Co3Ni3Cu (P2/m) by r2SCAN (remark: the magnetic order is undecided) => net moment 0.0 μB per atom
ScZr3N5 (Cm) by r2SCAN => net moment 0.0 μB per atom
CaZnOTe (P63mc) by r2SCAN => net moment 0.0 μB per atom
GaV2O5 (P-1) by r2SCAN+U => net moment 0.0 μB per atom
Fe6Al2C (I4/mmm) by r2SCAN => net moment 1.5 μB per atom
ZnGa2GeP4 (I-4) by r2SCAN => net moment 0.0 μB per atom
YTh3Cr8Al6C6 (Cm) by r2SCAN => net moment 0.0 μB per atom
HfMnSn2 (P21) by r2SCAN => net moment 0.0 μB per atom
TlYNbO2 (Cm) by r2SCAN => net moment 0.0 μB per atom
Y2TiO5 (P21/m) by r2SCAN+rVV10 => net moment 0.0 μB per atom
Lu2NiO4 (Pnma) by r2SCAN+U (remark: the magnetic order is undecided) => net moment 0.0 μB per atom
Bi4As2S3 (Pnma) by r2SCAN+rVV10 => net moment 0.0 μB per atom